{"compound": "cubic Laves phase TaCo2", "method": "DFT-r2SCAN", "single-crystal elastic constant C44 [GPa]": 121.2, "largest on-site spin moment [μ_B]": 1.461, "isotropic Poisson ratio (VRH)": 0.308, "speed of sound (longitudinal, polycrystalline) [km s⁻¹]": 5.317, "vt (polycrystal) [km s⁻¹]": 2.800, "θD from the mean sound velocity [K]": 398.0}
{"compound": "tetragonal ordered Sn0.5Ge0.5Te2", "space_group": "P-42c, no. 112", "method": "DFT-PBEsol", "D_calc [g/cm³]": 5.721, "mean NN distance [Å]": 2.639, "a-axis length [Å]": 5.998, "unit-cell edge length c [Å]": 11.32, "mean bond length between the Te site and its 2 nearest neighbours [Å]": 2.695}